Simulation summary

At the vdW-DF-C09 level, LuAuO$_2$ (space group R$\bar{3}$m) shows a bulk modulus of 132 GPa.

According to DFT-PBEsol, HfTaW2O8 (space group C2/m) (on the lattice of HfTaTi2O8) (remark: doubtful: the cells may be in different spin or electronic states, so their differences needn't come from the stated change) has a density of states within about 0.4 eV of the Fermi level of 0.650 states/eV per atom.

At the DFT-r2SCAN level, GaAlNBi (space group P3m1) shows a density of 6.586 g/cm³, a mean distance to the nearest neighbour of 2.131 Å, a lattice constant a of 3.207 Å, a lattice constant c of 9.052 Å and a mean distance from the Bi site to its 4 nearest neighbours of 3.099 Å.

At the DFT (LDA) level, tetrabromosilane (space group C2/c) shows an onset of strong absorption (10 per μm) of 4.532 eV, a reflectance at 589 nm of 9.384 %, a refractive index at 589 nm of 1.883, an extinction coefficient at 589 nm of 0.000, a refractive index at 193 nm of 1.990 and an extinction coefficient at 193 nm of 0.849.

According to SOGGA11, Co$_4$Ni$_5$Pt (space group Amm2) has a density of states within about 0.2 eV of the Fermi level of 1.159 states/eV per atom, a spin polarisation near the Fermi level of -68.41 % and a largest spin moment on one atom of 1.670 μB.

At the DFT-HSE06 level, HfNi$_3$Si$_4$ (space group Pm) ((010) plane strained biaxially by -3%) shows a calculated band gap of 0.00 eV.

According to DFT-r2SCAN, SrMoTeO6 (space group P312) (on the lattice of SrMnTeO6) (remark: doubtful) has a hole mass (harmonic mean over directions) of 3.062 m_e.

At the DFT-r2SCAN level, Rb2TiBr4I2 (space group C2/m) shows a lattice constant a of 13.47 Å, a lattice constant b of 7.630 Å, a lattice constant c of 7.678 Å, a density of 4.043 g/cm³, a mean distance to the nearest neighbour of 2.835 Å and a β of the conventional cell of 124.4 °.

At the PET-OMat-S (machine-learned potential) level, V$_8$Re (space group I4/mmm) shows a bulk modulus of 187 GPa.

At the DFT-PBEsol level, Ga$_7$N$_2$P$_2$As$_3$ (space group Cm) shows a calculated band gap of 0.28 eV.

At the DFT-HSE06 level, ZnAl$_4$As$_4$S (space group R3m) shows a volume of 22.4 Å³/atom.

At the DFT-PBEsol level, cupric phosphide (space group P4$_2$/nmc) shows a density of states within about 0.4 eV of the Fermi level of 0.503 states/eV per atom.

According to DFT-PBEsol, Ta2Pt2AlIn (space group P-4m2) has a shear modulus (Hill average) of 78.39 GPa, a Young's modulus (Hill average) of 205.9 GPa, an elastic constant C11 of 296.7 GPa, an elastic constant C12 of 112.6 GPa and an elastic constant C13 of 142.2 GPa.

At the DFT-PBEsol level, YTi2N3 (space group I4/mmm) (+2% biaxial strain in the (001) plane) (remark: doubtful: the average over energy may be far from the value at the Fermi level itself, and can even change the other way) shows a density of states within about 0.2 eV of the Fermi level of 0.404 states/eV per atom.

At the DFT-HSE06 level, LiBC4N4 (space group P-43m) shows a mean electron mass of 2.15 m_e.

At the DFT-PBEsol level, IrAsTe (space group Pca2$_1$) shows a bulk modulus of 157 GPa.